{"formula": "BiAgLi2S4", "sg": "I-42m", "xc": "DFT (r2SCAN)", "lowest zone-center optical phonon frequency (negative if imaginary) [cm⁻¹]": 52.00}
{"formula": "Ti10CdIn", "sg": "C2/m", "case": "-3% uniaxial strain along [100]", "xc": "DFT (r2SCAN)", "lowest zone-center optical phonon frequency (negative if imaginary) [cm⁻¹]": 79.82}
{"formula": "ZnMgO2", "sg": "P-6m2", "case": "+1.6% uniaxial strain along [1-100]", "xc": "DFT (PBEsol)", "lowest zone-center optical phonon frequency (negative if imaginary) [cm⁻¹]": 196.1, "lattice thermal conductivity (κ_xx + κ_yy + κ_zz)/3 at 300 K [W/mK]": 25.57, "in-plane (⊥ c) lattice thermal conductivity at 300 K [W/mK]": 21.92, "κ_L along the c axis at 300 K [W/mK]": 32.89, "average κ_L at 300 K (isotopically pure) [W/mK]": 26.51}
{"formula": "Al5N2P3", "sg": "R3m", "case": "-1.6% uniaxial strain along [11-20]", "xc": "DFT (PBEsol)", "lowest zone-center optical phonon frequency (negative if imaginary) [cm⁻¹]": 67.35}
{"formula": "ZnCdCa2Te4", "sg": "I-4", "xc": "PET-OMAD-S (machine-learned potential)", "lowest zone-center optical phonon frequency (negative if imaginary) [cm⁻¹]": 38.38, "lattice thermal conductivity (κ_xx + κ_yy + κ_zz)/3 at 300 K [W/mK]": 0.606, "in-plane (⊥ c) lattice thermal conductivity at 300 K [W/mK]": 0.655, "κ_L along the c axis at 300 K [W/mK]": 0.509, "average κ_L at 300 K (isotopically pure) [W/mK]": 0.608}
{"formula": "Pt2B", "sg": "Pnnm", "xc": "hybrid DFT (HSE06)", "lowest zone-center optical phonon frequency (negative if imaginary) [cm⁻¹]": 72.10}
{"formula": "ReV3Ta2", "sg": "R-3m", "xc": "hybrid DFT (HSE06)", "lowest zone-center optical phonon frequency (negative if imaginary) [cm⁻¹]": 150.6}
{"formula": "Sr3Al2As4", "sg": "C2/c", "case": "+1.5% biaxial strain in the (100) plane", "xc": "DFT (PBEsol)", "lowest zone-center optical phonon frequency (negative if imaginary) [cm⁻¹]": 51.93}
{"formula": "Al4Ga3InP8", "sg": "R3m", "xc": "PET-OMat-S (machine-learned potential)", "lowest zone-center optical phonon frequency (negative if imaginary) [cm⁻¹]": 37.91, "lattice thermal conductivity (κ_xx + κ_yy + κ_zz)/3 at 300 K [W/mK]": 28.27, "in-plane (⊥ c) lattice thermal conductivity at 300 K [W/mK]": 34.44, "κ_L along the c axis at 300 K [W/mK]": 15.94, "average κ_L at 300 K (isotopically pure) [W/mK]": 28.67}
{"formula": "lanthanum dicarbide", "sg": "I4/mmm", "case": "on the lattice of EuC2", "xc": "DFT (r2SCAN)", "lowest zone-center optical phonon frequency (negative if imaginary) [cm⁻¹]": 293.7}
{"formula": "V2Ta2CN3", "sg": "Pm", "xc": "MACE-MPA-0 (machine-learned potential)", "lowest zone-center optical phonon frequency (negative if imaginary) [cm⁻¹]": 111.7}
{"formula": "TaRbSCl4", "sg": "C2", "case": "+1% biaxial strain in the (010) plane", "xc": "DFT (PBEsol)", "lowest zone-center optical phonon frequency (negative if imaginary) [cm⁻¹]": 27.62, "average ε_∞": 3.745, "polarization-averaged long-wavelength refractive index": 1.935}